C7H8O2S (P-1) was studied in r2SCAN+D3(BJ) (remark: doubtful), where its average electron effective mass equals 2.57 m_e.